DFT results

[r²SCAN+rVV10] Zn2SiO4 with an amorphous structure, reaction Si-O + H2 → Si-H + H-O of one molecule with one Si-O bond, attack at Si with 4 O nearest neighbors, breaking a typical 1.61 Å bond to O, which has 1 Si and 2 Zn neighbors and bond angles of 118° and 148° with that bond (remark: a learned potential made the glass; other bonds change too; reducing the cations instead may be far more favourable; the highest of 2 saddles; rough, as the saddle's unstable mode wasn't resolved; the attacked bond doesn't fully break; a higher saddle may lie on the way): ΔZPE‡ relative to the separated gas molecule and glass host = 0.21 eV
[r²SCAN+rVV10] x = 1.75 composition of a-SiOₓ modeled by Si40O70, reaction Si-Si + HCl → Si-Cl + H-Si of one molecule with one Si-Si bond, one bond of length 2.3 Å picked for a low product, attacked Si linked to 3 O and 1 Si, leaving Si linked to 3 O and 1 Si making 110°, 110° and 111° with the bond (remark: the glass is a bond-switching model; other bonds change too; the highest of 2 saddles): ΔZPE‡ relative to the separated gas molecule and glass host = 0.05 eV
[r²SCAN+rVV10] unpassivated TiN(111) terminated by Ti, etch step CH3F(g) → CH3 (on 3 Ti) + F (on 3 Ti) (CH3F breaking its C-F bond), in-plane supercell area: 0.93 nm2 (remark: r2SCAN+rVV10's magnetism here may be an artefact): zero-point energy correction to the transition-state energy, relative to the separated reactants = -0.05 eV
[r²SCAN+rVV10] non-crystalline SiC hydrogenated to 42 at.% H (cell formula Si40C44H60), reaction Si-C + HCl → Si-Cl + H-C of one molecule with one Si-C bond, for one 1.9 Å bond chosen for a low-energy transition state, attacked Si bonded to 4 C, leaving C bonded to 4 Si at 84°, 104° and 136° to that bond (remark: the glass is a bond-switching model; the highest of 2 saddles; rough, as the saddle's unstable mode wasn't resolved): ΔZPE‡ relative to the separated gas molecule and glass host = 0.09 eV
[r²SCAN+rVV10] amorphous GeS2, reaction S-S + H2O → S-OH + H-S of one molecule with one S-S bond, at one 2.06 Å bond picked for a low transition state, with the attacked S bonded to 1 S and 1 Ge, and the leaving S to 1 S and 1 Ge at an angle of 100° to the bond (remark: a learned potential made the glass; other bonds change too; the highest of 2 saddles; rough, as the saddle's unstable mode wasn't resolved): ΔZPE‡ relative to the separated gas molecule and glass host = 0.04 eV
[r²SCAN+rVV10] clean InN(0001) 2x2, In adatom model, reaction HCl(g) → Cl* + H* (dissociative adsorption; Cl goes to the In adatom and H to the In rest atom) at an adatom and the nearest rest atom (bare In and bare In), 1.30 nm² simulation cell: zero-point energy correction to the transition-state energy relative to the separated reactants = -0.04 eV
[r²SCAN+rVV10] amorphous Si2N2O with 1.7 NH2, 3.4 OH and 3.4 NH per nm², etch step (*N)(*O)2SiF + HCl(g) → (*N)(*O)SiClF + *OH (HCl breaking the Si-O back bond), at the Si that starts bonded to F at 1.59, O at 1.62, O at 1.62 and N at 1.70 Å, whose 1.62 Å bond breaks, 1.18 nm² cell (remark: one patch of a glass that a learned potential made; one site of one small amorphous model; the surface is metastable, as it has a lower form): ZPE correction to the transition-state energy relative to the separated reactants = 0.08 eV
[r²SCAN+rVV10] WO3 with an amorphous structure, reaction W-O + H2 → W-H + H-O of one molecule with one W-O bond, for one 1.69 Å W–O bond taken as typical, the attacked W having 5 O neighbours and the leaving O having 1 W neighbours (remark: a learned potential made the glass; its cells are open ones, with large voids; reducing the cations instead may be far more favourable; the attacked bond doesn't fully break): ΔZPE‡ relative to the separated gas molecule and glass host = 0.11 eV, zero-point contribution to the energy of reaction (referenced to the isolated molecule and pristine glass) = 0.24 eV
[r²SCAN+rVV10] Hf2Si2O5N2 with an amorphous structure, reaction Si-O + H2 → Si-H + H-O of one molecule with one Si-O bond, at one 1.59 Å bond picked as typical, with the attacked Si bonded to 2 O and 2 N, and the leaving O to 1 Si and 1 Hf at an angle of 171° to the bond (remark: a learned potential made the glass; other bonds change too; the attacked bond doesn't fully break): ΔZPE‡ relative to the separated gas molecule and glass host = 0.13 eV
[r²SCAN+rVV10] amorphous As2Se3, reaction As-As + H2 → As-H + H-As of one molecule with one As-As bond, at one 2.54 Å bond picked for a low product, with the attacked As bonded to 2 Se and 1 As, and the leaving As to 2 Se and 1 As at angles of 84° and 114° to the bond (remark: a learned potential made the glass; rough, as the saddle's unstable mode wasn't resolved; a higher saddle may lie on the way): ΔZPE‡ relative to the separated gas molecule and glass host = 0.08 eV
[r²SCAN+rVV10] BPSG with an atomic ratio B:P:Si = 3:2:14 (modeled as Si28B6P4O75), reaction B-O + CH3OH → B-OCH3 + H-O of one molecule with one B-O bond, at a representative 1.35 Å B–O bond, attacked B coordinated by 3 O, leaving O by 1 B and 1 Si, B–O–Si angle 149° (remark: the glass is a bond-switching model; the attacked bond doesn't fully break; the energy may include a settling of the glass): ΔZPE‡ relative to the separated gas molecule and glass host = 0.01 eV, zero-point contribution to the energy of reaction (referenced to the isolated molecule and pristine glass) = 0.08 eV
[r²SCAN+rVV10] La2O3 with an amorphous structure, reaction La-O + NH3 → La-NH2 + H-O of one molecule with one La-O bond, one typical site with d(La–O) = 2.36 Å, CN(attacked La) = 6 O, CN(leaving O) = 4 La, ∠La–O–La = 100°, 120° and 133° to this bond (remark: a learned potential made the glass; other bonds change too; the attacked bond doesn't fully break; a higher saddle may lie on the way): ΔZPE‡ relative to the separated gas molecule and glass host = -0.02 eV
[r²SCAN+rVV10] Si(100)(2×1)-F, one F atop each dimer atom, etch step (*Si)SiF3 + Br(g) → *Si• + SiBrF3(g) (Br• breaking the last Si-Si back bond; once the site has reacted with 2 F2), in-plane supercell area: 1.18 nm2 (remark: without the halogen atom's spin-orbit coupling): zero-point energy correction to the transition-state energy, relative to the separated reactants = -0.01 eV, ZPE correction to E_ads before reaction = 0 eV, change in zero-point energy from the separated reactants to the separated products = 0.00 eV
[r²SCAN+rVV10] Ta2O5 with an amorphous structure, reaction Ta-O + H2S → Ta-SH + H-O of one molecule with one Ta-O bond, single reaction site picked for a low TS: breaking bond 1.84 Å, first shell of attacked Ta 6 O, first shell of leaving O 2 Ta, angle at leaving atom 141° (remark: a learned potential made the glass; other bonds change too; the attacked bond doesn't fully break; a higher saddle may lie on the way): ΔZPE‡ relative to the separated gas molecule and glass host = 0.13 eV